Si, Hf interstitial defect, charge 0, spin 1, about C3v symmetry, nucleus: Si with 4 Si at 2.31 to 2.36 Å, 4.83 Å from the atom with the most spin, mean of 3 alike; PBEsol on HSE06 geometries (remark: the ground state is unsure; sensitive to the k-mesh; the isotropic part lacks core polarization); ²⁹Si Fermi contact term -10.7 MHz; anisotropic HF interaction constant b for ²⁹Si (defined by A∥ = a + 2b) -0.49 MHz
the reaction SiBrCH3* → CH3* + SiBr* on Si-terminated tetragonal MoSi2(112); optB88-vdW//rev-vdW-DF2 (remark: not checked against measurements; the surface itself rearranges); reaction energy relative to isolated adsorbed species, without coadsorbate interactions -0.04 eV
3-atom W cluster on single-layer hexagonal BN, energetically best arrangement flat on the substrate; r²SCAN+rVV10; min. d(W–W), intracluster 2.28 Å; closest contact with a surface N atom 2.22 Å; Bader charge transfer from the cluster to the support (positive when the cluster loses electrons) 0.75 e; Hirshfeld-partitioned net spin moment on the supported cluster 1.9 μB; adhesion energy of the cluster to the support, without cluster relaxation energy (positive = attractive) 1.98 eV
gas-phase dissociative electron attachment e⁻ + OtBu → tBu + O⁻, parent molecule: tert-butoxyl radical; B2GP-PLYP-D3(BJ)//ωB97X-D3(BJ) (remark: not checked against measurements); E_th (thermochemical, 0 K) 2.42 eV
zinc blende ZnO with Li on 4.17% of the cation sites and In on 4.17% of the cation sites, stress-free, one quasi-random Zn44Li2In2O48 cell; r2SCAN (remark: not checked against measurements); relative energy (wurtzite phase = 0) 28.1 meV per formula unit
L11 PtCu in R-3m; PBEsol (remark: not checked against measurements); electron-phonon coupling constant λ 0.149; λ_tr along the a axis 0.162; λ_tr along the c axis 0.103; ω_ln (log-averaged phonon frequency) 15.7 meV
W in Im-3m, interstitial H at the 1/2⟨111⟩ 71° mixed dislocation, 1/2⟨111⟩(110) slip system, dislocation line along ⟨111⟩, one defect every 8.2 Å along the dislocation; PBEsol; shortest interatomic distance to H at the core 1.94 Å; Löwdin atomic charge of H at the dislocation core -0.14 e; separation between the most favourable binding site and the centre of the dislocation core 2.2 Å; excess Voronoi volume of its most stable site in the clean dislocation core 9.0 %
interstitial O in a stack of monoclinic ZrO2(010) between TiN(001) electrodes, 2.0 Å from the electrode's outer plane at interface 1, 9.2×10¹³ per cm²; r2SCAN (remark: one site in one model; the defect moves or rebonds away from this site); number of electrons the electrode gains from the defect, from Bader analysis -0.74; nearest-neighbor distance of the O atom, to Ti 2.07 Å; QTAIM atomic charge of O -1.36 e
gaseous ZnH(OSiMe3), name: hydrido(trimethylsiloxo)zinc; binary-encounter-Bethe (BEB) theory on Hartree-Fock orbitals with an ωB97M-V threshold (remark: not checked against measurements); Maxwellian electron-impact ionization rate coefficient at T_e = 2 eV 3.5e-16 m³/s; Maxwellian electron-impact ionization rate coefficient at T_e = 3 eV 3e-15 m³/s; Maxwellian electron-impact ionization rate coefficient at T_e = 5 eV 2e-14 m³/s; Maxwellian electron-impact ionization rate coefficient at T_e = 10 eV 1.1e-13 m³/s
removal of one neutral iodine atom from gaseous TaCl₃I⁻ to leave TaCl₃⁻; ωB97M-V//ωB97X-D3(BJ) (remark: not checked against measurements; a ground state's spin is unsure); ΔE_diss(0 K) 3.60 eV
amorphous In-Ga-Zn oxide (In:Ga:Zn = 1:1:4), O atom (bonded to 1 In and 3 Zn; 3.44 Å from the defect) at interstitial H (charge +1; as a hydroxyl; nearest metals Zn at 2.5 Å, Zn at 2.5 Å, Zn at 2.6 Å, Zn at 2.7 Å and Ga at 3.2 Å); r2SCAN (remark: not checked against measurements; a learned potential made the glass; without the cell's charged background, about 0.2 eV higher per unit of positive charge; with the core hole its sign may differ); initial-state oxygen 1s core-electron binding energy minus its mean value in the film without defects 0.11 eV; initial-state chemical shift of the O 1s XPS binding energy from the same atom's defect-free value 0.33 eV
dehydrated amorphous SiO₂ with strained, exposed Si and a free OH density of 1.4 nm⁻², band of the symmetric C-H stretch of CH3 bonded to Si (3 modes per cell) at the reacting site after the step O-H* + SiMe3(NMe2) → O-SiMe3* + HNMe2, cell covering 1.5 square nanometres; r²SCAN+rVV10 (remark: such values missed their lab check in r2SCAN+rVV10; one small patch, and a learned potential made the glass; the product may have lower forms); intensity-weighted centroid of the harmonic frequencies 3014 cm^-1; Morse estimate of the anharmonic vibrational wave number 2890 cm^-1; harmonic vibrational frequency upon H-to-D isotopic substitution 2166 cm^-1
Ru deposition on an Ru(0001) substrate by thermal ALD with sequential exposures to RuCl₄ and then HCOOH, doses: 10 Pa for 2 s then 100 Pa for 10 s, with 5 s purges; a mean-field microkinetic model on r²SCAN+rVV10//rev-vdW-DF2 (worse than guessing on published processes) (remark: this model missed its lab check; the precursor may be bound too weakly, as this method favours another spin; unlimited, CVD-like growth from an endless supply of gas, with solid RuO2 favoured; the outcome rests on a by-product's vapour pressure, which is very unsure); net number of Ru atoms deposited per unit area per cycle at 400 °C 0.49 atoms/nm²
hydrogenated amorphous silicon carbonitride (SiCN:H) with 39% H (modelled as Si36N22C28H54), reaction Si-CH3 + NH3 → Si-NH2 + CH4 of one molecule with one Si-CH3 bond, at one 1.85 Å bond picked for a low product, with the attacked Si bonded to 2 N and 2 C, and the leaving C to 3 H and 1 Si at angles of 108°, 110° and 114° to the bond; r²SCAN+rVV10 (remark: not checked against measurements; the glass is a bond-switching model); initial-state energy (molecule next to the bond) referenced to the free gas and the bare glass -0.33 eV
one tungsten atom incorporated on the aluminum sublattice of RhAl at 2.2 Å below the Al/Rh-terminated (110) face; rev-vdW-DF2; perpendicular height of tungsten measured from the outermost atoms of the clean surface -2.05 Å; displacement Δr of W from its nominal lattice site 0.13 Å; minimum W–Rh interatomic distance 2.47 Å; q_Bader(W) 0.96 e; largest host-lattice atomic displacement u_max 0.11 Å
AlFI₃(ads) → AlI₃(ads) + F(ads) on IrAl(110) with mixed Al/Ir termination; harmonic transition-state theory on RPBE//rev-vdW-DF2 (remark: the barrier may be far too high, as the path may not begin at the reactant's lowest pose; only an estimate, as no saddle converged); log10 of the reverse rate constant in s⁻¹ at 300 °C, per site at unit coverages 2.2